Simulation summary

compound	symmetry	theory	result
ScNi2Si	P63/mmc	DFT-r2SCAN	field gradient Vzz (Sc) -2.29 ×10²¹ V/m²; field gradient's asymmetry (Sc) 0.00; quadrupole coupling size (Sc) 12.2 MHz; highest NQR line (Sc) 2.61 MHz; field gradient Vzz (Ni) -2.02 ×10²¹ V/m²; field gradient's asymmetry (Ni) 0.00
C8H4F3N	P21/c, no. 14	DFT-HSE06	calculated band gap 4.77 eV
AuBa3I2	C2/m, no. 12	r²SCAN+rVV10	nearest neighbours (Ba–Au) 3.24 Å; nearest neighbours (Ba–I) 3.50 Å
Ba6Ag16N	Im-3m	DFT-r2SCAN	unscreened plasma energy of free electrons 3.22 eV; lowest plasmon 7.97 eV; plasmonic quality −ε1/ε2 at 633 nm 0.61; sunlight absorbed by an opaque piece 36 %; daylight through a 10 nm film 41 %; mean interband ε2 from 800 to 2500 nm 43
I4InNaO12	P21/c, no. 14	r²SCAN+rVV10	mean Bader charge (Na) 0.90 e; mean Bader charge (In) 2.09 e; mean Bader charge (I) 2.74 e; mean Bader charge (O) -1.16 e
Mn5NbV4	P4/mmm, no. 123	DFT-r2SCAN	nearest neighbours (V–Mn) 2.54 Å; nearest neighbours (Nb–Mn) 2.83 Å
Ag2C2O6Sr	P-3, no. 147	r²SCAN+SOC	valence spin splitting 0.00 meV; valence spin splitting coefficient α 0.00 eV Å; conduction spin splitting 0.00 meV; conduction spin splitting coefficient α 0.00 eV Å
Ag3PtSr3	C2/m, no. 12	DFT-r2SCAN	nearest neighbours (Ag–Ag) 2.68 Å; nearest neighbours (Pt–Ag) 2.71 Å; nearest neighbours (Sr–Pt) 3.13 Å; nearest neighbours (Sr–Ag) 3.19 Å
PtScZn4	Pmma, no. 51	DFT-r2SCAN	interband ε2 (0.5 eV) 69; interband ε2 (0.75 eV) 47; interband ε2 (1 eV) 35; interband ε2 (1.25 eV) 27; interband ε2 (1.5 eV) 24; interband ε2 (2 eV) 20
MnRb2S8Zr3	R3m, no. 160	r²SCAN+rVV10 shifted to the HSE06 gap	refractive index at long wavelengths 2.37; electronic permittivity 5.63; refractive index at 589 nm 2.67; birefringence at long wavelengths 0.321; birefringence at 589 nm 0.560; onset of direct absorption at 1 per μm 1.85 eV
Te3Y2	R-3, no. 148	r²SCAN+rVV10	field gradient Vzz (Te) -5.66 ×10²¹ V/m²; field gradient's asymmetry (Te) 0.46
BaF9Pd3	C2221, no. 20	DFT-r2SCAN	hole mass (along c) 10 m_e
Bi4Ca2Zn3	Cmce, no. 64	r²SCAN+rVV10	states at the Fermi level per eV per atom of its element (Ca 3d) 0.16; states at the Fermi level per eV per atom of its element (Zn 3d) 0.012; states at the Fermi level per eV per atom of its element (Bi 6s) 0.012; states at the Fermi level per eV per atom of its element (Bi 6p) 0.55
CaMgAuIn	Cmc21	DFT-r2SCAN	field gradient Vzz (Ca) 2.53 ×10²¹ V/m²; field gradient's asymmetry (Ca) 0.60; quadrupole coupling size (Ca) 2.49 MHz; highest NQR line (Ca) 0.514 MHz; field gradient Vzz (Mg) 0.90 ×10²¹ V/m²; field gradient's asymmetry (Mg) 0.52
CuIn3Sc3Si2	P-62m, no. 189	DFT-r2SCAN	volume 19.2 Å³ per atom
ScNi2Zn2	C2/m	DFT-r2SCAN	plasma frequency 4.15 eV; rms Fermi velocity 4.10 ×10⁵ m/s; resistivity times mean free path 12.9 ×10⁻¹⁶ Ω m²; lowest plasma frequency 3.87 eV; highest plasma frequency 4.45 eV; resistivity times mean free path along best axis 11.5 ×10⁻¹⁶ Ω m²